1. Sc5PdIn4 [P4/mmm]: r2SCAN real permittivity ε′ at 633 nm 2.8, absorptive part ε_2 of the complex permittivity for 633 nm light 15
2. Mg-Co-In compound MgCoIn [Pmmm]: r2SCAN real permittivity ε′ at 633 nm -3.8, absorptive part ε_2 of the complex permittivity for 633 nm light 20
3. lanthanum rhodium germanide LaRhGe₃ [I4mm]: r2SCAN real permittivity ε′ at 633 nm 2.2, absorptive part ε_2 of the complex permittivity for 633 nm light 23
4. yttrium magnesium scandium selenide YMgSc₄Se₈ [R3m]: r2SCAN+rVV10 real permittivity ε′ at 633 nm 6.8, absorptive part ε_2 of the complex permittivity for 633 nm light 0.17
5. Y-Ag-Ga compound YAgGa [C2/m]: r2SCAN real permittivity ε′ at 633 nm -4.2, absorptive part ε_2 of the complex permittivity for 633 nm light 13
6. Hf-Ni-Pd compound Hf₂NiPd₃ [P4mm]: r2SCAN real permittivity ε′ at 633 nm 5.0, absorptive part ε_2 of the complex permittivity for 633 nm light 10
7. SrCuSn [P-6m2]: r2SCAN real permittivity ε′ at 633 nm -6.2, absorptive part ε_2 of the complex permittivity for 633 nm light 18
8. lanthanum ruthenium gold nitride La₂RuAuN [P4/mmm]: r2SCAN real permittivity ε′ at 633 nm -4.2, absorptive part ε_2 of the complex permittivity for 633 nm light 19
9. LuCuAs2 [P4/nmm]: r2SCAN real permittivity ε′ at 633 nm 3.0, absorptive part ε_2 of the complex permittivity for 633 nm light 14
10. palladium platinum antimonide Pd₉PtSb₂ [P4/mmm]: r2SCAN real permittivity ε′ at 633 nm -7.3, absorptive part ε_2 of the complex permittivity for 633 nm light 25
11. EuZn2Si2 [I4/mmm]: r2SCAN real permittivity ε′ at 633 nm 9.9, absorptive part ε_2 of the complex permittivity for 633 nm light 22
12. Ni3Ga [Pm-3m]: r2SCAN real permittivity ε′ at 633 nm -12, absorptive part ε_2 of the complex permittivity for 633 nm light 24
13. nickel palladium sulfide Ni₅PdS₈ [F4̄3m]: r2SCAN real permittivity ε′ at 633 nm -7.8, absorptive part ε_2 of the complex permittivity for 633 nm light 18
14. Y-Nb-Sn compound YNb₆Sn₆ [P6/mmm]: r2SCAN real permittivity ε′ at 633 nm 2.1, absorptive part ε_2 of the complex permittivity for 633 nm light 19
15. Zr-Ir-In compound ZrIr₂In₇ [I4/mmm]: r2SCAN real permittivity ε′ at 633 nm 1.2, absorptive part ε_2 of the complex permittivity for 633 nm light 17
16. Mg-Ga-Al compound Mg₂Ga₂Al [P4/mbm]: r2SCAN real permittivity ε′ at 633 nm -10, absorptive part ε_2 of the complex permittivity for 633 nm light 31
17. Ba-Ir-In compound Ba₂IrIn₆ [P3̄m1]: r2SCAN real permittivity ε′ at 633 nm -7.3, absorptive part ε_2 of the complex permittivity for 633 nm light 18
18. PuFeC2 [P4/nmm]: r2SCAN real permittivity ε′ at 633 nm 1.6, absorptive part ε_2 of the complex permittivity for 633 nm light 24
19. Ca-Cu-Zn compound Ca₂Cu₂Zn₁₅ [R3̄m]: r2SCAN real permittivity ε′ at 633 nm -12, absorptive part ε_2 of the complex permittivity for 633 nm light 19
20. zirconium titanium indium boride ZrTi₂InB [P4/mmm]: r2SCAN real permittivity ε′ at 633 nm 17, absorptive part ε_2 of the complex permittivity for 633 nm light 22
21. Zr-Ir-Al compound Zr₂IrAl₃ [P6₃/mmc]: r2SCAN real permittivity ε′ at 633 nm 1.1, absorptive part ε_2 of the complex permittivity for 633 nm light 20
22. Sc-Al compound ScAl₇ [Fm3̄m]: r2SCAN real permittivity ε′ at 633 nm -27, absorptive part ε_2 of the complex permittivity for 633 nm light 33
23. BaAg4Si2 [Cmmm]: r2SCAN real permittivity ε′ at 633 nm -1.3, absorptive part ε_2 of the complex permittivity for 633 nm light 12
24. C1 Ga2 N1 V4 [P3̄m1]: r2SCAN real permittivity ε′ at 633 nm 10, absorptive part ε_2 of the complex permittivity for 633 nm light 20